DFT results

Formula & Space group & System & Functional & Remark & Result & observed \\
\hline
orthorhombic Mg$_2$NbN$_3$ & Cmcm, #63 & - & DD-r2SCANH & - & calculated band gap 3.0 eV & - \\
hexagonal YHAt$_2$ & P6$_3$/mmc, #194 & - & PET-MAD-S 1.6+D3(BJ) (machine-learned potential) & - & elastic constant C44 9.30 GPa; Poisson's ratio (Hill average) 0.242 & - \\
monoclinic AlLiSe2O8 & C2/m & - & DD-r2SCANH & - & calculated smallest direct gap 7.453 eV & - \\
tetragonal Mg$_2$IrSi$_2$ & P4/mbm, #127 & - & DFT-LDA & - & density of states within about 0.2 eV of the Fermi level 0.160 states/eV per atom & - \\
KNaZn2P2 & P4mm & - & DFT (r2SCAN) & doubtful & hole mass (harmonic mean over directions) 0.516 m_e & - \\
tetragonal BaAu$_2$O$_4$ & I4$_1$/a, #88 & - & r2SCAN+D3(BJ)-ATM & - & calculated band gap 1.9 eV & - \\
cubic KTaO$_3$ & - & P4mm symmetry prior to optimization & DFT (PBEsol) & doubtful: two programs disagree under PBEsol & static permittivity 695 & static permittivity = 242 (298 K, at 200 kHz) \\
tetragonal Fe$_3$Cu$_4$Ga & P4/mmm, #123 & - & SevenNet-0 (machine-learned potential) & without LO-TO splitting & top optical phonon 263 cm⁻¹ & - \\